DD-RSH-CAM gives a Cu substitutional on Ge in ordered GeSe0.25S0.75 (P-1, No. 2) (at the 2i position of the ordered alloy, a site surrounded by 2 S and 1 Se atoms at 2.48 Å on average) (remark: this method missed its lab check on levels) a ZPL (e⁻ capture at q = 0) of 1.26 eV, a reorganisation energy λ for electron capture by a centre of charge 0 of 0.25 eV, an average phonon energy ⟨ħω⟩ for electron trapping at a defect of charge 0 of 20 meV, a S (Huang–Rhys, lower bound) for e⁻ capture at q = 0 of 12.2, a classical barrier for nonradiative electron capture in the 0 charge state of 1.03 eV and a photoluminescence peak energy for radiative recombination of a conduction-band electron with the defect in charge state 0 of 1.01 eV.

r2SCAN on HSE06 geometries gives a Tc substitutional on In in bixbyite In2O3 (charge +3, spin 1/2, on the In site with 6 O at a mean 2.19 Å, about C2 symmetry, nucleus: O with 1 Tc at 1.85 Å and 3 In at 2.34 to 2.42 Å, 1.85 Å from the atom with the most spin, mean of 2 alike) (remark: in a test radical the isotropic part was over 25% off the all-electron value) a ¹⁷O hyperfine coupling (Axx + Ayy + Azz)/3 of -10.8 MHz and an axial component of the ¹⁷O hyperfine tensor, (A∥ − A_iso)/2 of -14.2 MHz.

r2SCAN ΔSCF on r2SCAN+rVV10 geometries predicts that a surface Si atom (bonded to 4 Ni and Si, and to Zr of the adsorbate; 0.2 Å above the adsorbate-free surface's top heavy atom) beside intact adsorbed Zr(NEtMe)4 on bare Pnma-NiSi(010) (shortest cell edge along b) (surface coverage 0.44 nm⁻²) (remark: its lab check passed, but had no case like this; the thin slab distorts; the surface is metastable, as it has a lower form; partly dissociated, with a bond stretched by over 18%) has a Si 2p3/2 core-level binding energy relative to EF (calibrated against one experimental peak) of 98.63 eV, a ΔEB(Si 2p3/2) relative to the substrate line of -0.94 eV, an initial-state part of BE(Si 2p3/2) − BE(substrate Si 2p3/2) of -0.77 eV and a final-state component of the Si 2p3/2 CLS (referenced to the substrate line) of -0.17 eV.

PBE0-D3(BJ)//ωB97X-D3(BJ) predicts that the gas-phase dissociative ionization e⁻ + Cr(CO)5(CNMe) → Cr(CO)5 + CNMe⁺ + 2 e⁻ (CNMe: methyl isocyanide) has a thermochemical threshold Eth(0 K) of 13.22 eV.

HSE06 predicts that an Os substitutional on Zn in wurtzite ZnO (charge +3, spin 1/2, about Cs symmetry, nucleus: Os with 5 O at 1.79 to 2.07 Å, part of the defect and with the most spin) has a site spin magnetisation (Voronoi-cell integration) of 0.699 electrons, a s-projected spin magnetization within the atom's PAW sphere of 0.039 electrons, a net p-electron spin within the atom's projector augmented-wave sphere of 0.004 electrons, a d contribution to the site's PAW-sphere spin magnetisation of 0.702 electrons and a f-projected spin magnetization within the atom's PAW sphere of -0.005 electrons.

harmonic transition-state theory on optB88-vdW//rev-vdW-DF2 predicts that the reaction Ru(C6H6)(chd)* + O* → Ru(cyclo[CCHCHCHCHCH])(chd)* + OH* on Ru(0001) (chd: 1,3-cyclohexadiene) (remark: the same calculation in rev-vdW-DF2 missed its lab check on barriers; an adsorbate's ring lies on the surface, and has nearly left its metal) has a log₁₀(k_−1/s⁻¹), reverse step, per site with θ = 1 for each reacting adsorbate, T = 300 °C of -14.8.

DD-PBE0 on HSE06 geometries predicts that a Co substitutional on B in BN (F-43m, No. 216) (charge 0, spin 1, about Cs symmetry, nucleus: N with 3 B at 1.51 to 1.53 Å and 1 Co at 1.79 Å, 1.79 Å from the atom with the most spin) has a ¹⁴N isotropic hyperfine coupling constant of 4.47 MHz, a nitrogen-14 anisotropic hyperfine parameter (A∥ − a)/2 of 3.06 MHz, a quadrupolar coupling constant CQ for nitrogen-14 of -1.27 MHz and a site spin magnetisation (Voronoi-cell integration) of 0.101 electrons.

RPBE ΔSCF on r2SCAN+rVV10 geometries predicts that a Br atom (bonded to Ti of the surface; one of 2 alike) of reacted SiBr4 (split into Br2Si (on Si and Ti) and 2 × Br (on Ti)) on pristine (001) facet of C54-type TiSi2 (surface coverage 0.64 nm⁻²) (remark: not checked against measurements; the thin slab distorts; the surface is metastable, as it has a lower form; other products may be lower) has a Br 3d5/2 BE shift (after adding the work function of the surface without adsorbates, reference: Br attached to Si in SiBr4 vapor) of -4.38 eV.

harmonic transition-state theory on rev-vdW-DF2 gives the reaction HfH(cyclo[CCHCHCHCH])CpCl* → Hf(cyclo[CCHCHCHCH])CpCl* + H* on Hf/N-terminated HfN(100) (remark: this method missed its lab check on barriers) a log10 of the rate constant of the forward reaction in s⁻¹ at 200 °C of 5.4, a log10 of the rate constant of the forward reaction in s⁻¹ at 300 °C of 6.8, a log10 of the rate constant of the forward reaction in s⁻¹ at 400 °C of 7.8 and a log₁₀(k_−1/s⁻¹), reverse step, per site with θ = 1 for each reacting adsorbate, T = 300 °C of 10.1.

r2SCAN+rVV10 gives wurtzite Al0.67Sc0.33N carrying Hf on the cation sublattice at 8.33% site occupancy and C on the anion sublattice at 8.33% site occupancy (fully relaxed, one Al28Sc16Hf4C4N44 SQS, uniform switching through the layered hexagonal (P6_3/mmc) structure) a mean anion displacement between the two polarization states, relative to the cations of 0.886 Å and an effective anion charge averaged over the switching path of -3.11 e.

BEEF-vdW on rev-vdW-DF2 geometries gives an ordered monolayer of C6H6O (R-OH → RO* + ½ H2, R = phenyl) on unmodified TiN (100) surface (remark: not checked against measurements; a small difference, which magnifies errors; at one density or more, a ring has leant over, and binds through its carbons) a reaction energy per additional molecule as coverage goes from 3.20 to 3.74 nm⁻² (negative if favourable) of -1.3 eV.

r2SCAN+rVV10//rev-vdW-DF2 predicts that CH3CH(CH2)CH3 ligand loss from Al(CH3CH(CH2)CH3)F* to give AlF* and CH3CH(CH2)CH3* on the Al-terminated (100) surface of NiAl (remark: this method puts whole depositions too far uphill) has an energy of reaction with all species adsorbed separately of -0.34 eV.

PBEsol on HSE06 geometries gives the Lu–S complex (Lu_Hf–S_O) in monoclinic HfO2 (P2_1/c, No. 14) (charge 0, spin 1/2, on the O site with 3 Hf at a mean 2.08 Å, about C1 symmetry, nucleus: Hf with 6 O at 2.07 to 2.19 Å and 1 S at 2.46 Å, 2.46 Å from the atom with the most spin) (remark: this charge is never the stable one; the isotropic part lacks core polarization) a ¹⁷⁷Hf isotropic hyperfine parameter a_iso of -10.6 MHz and a ¹⁷⁷Hf dipolar HFC A_dip (A∥ = A_iso + 2A_dip) of -0.50 MHz.

r2SCAN+rVV10 with HSE06 band edges predicts that a Fe substitutional on Al in ordered AlSb0.75As0.25 (P-43m, No. 215) (atomically ordered alloy) (remark: such peaks were too low in GaN; this method missed its lab check on levels) has an emission peak energy for radiative hole capture in charge state -1 of 0.76 eV.

RPBE-D3(0) on r2SCAN+rVV10 geometries predicts that one N atom on free-standing monolayer h-BN with a four-atom hole (one N and its three neighbours) whose 6 rim atoms are replaced by O (remark: r2SCAN+rVV10 missed the one such barrier measured; the atom probably desorbs more easily than it passes; changing places with one of the sheet's atoms may be far easier; partly strain, at r2SCAN+rVV10's lattice constant) has a penetration barrier through the sheet from the landing site of 0.70 eV.

r²SCAN predicts that a N substitutional on O in MgO (Fm-3m, No. 225) (total spin moment of 1 μB in the +4 charge state and 0 μB in the +3 charge state) (remark: it has rearranged away from the named sites; the spin is unsure; an unsure charge correction; one charge would lose its carrier to a band; such barriers missed their lab check, and real ones can be far lower) has a classical hole-capture energy barrier from the crossing of the configuration-coordinate curves, initial charge +3 of 0.75 eV.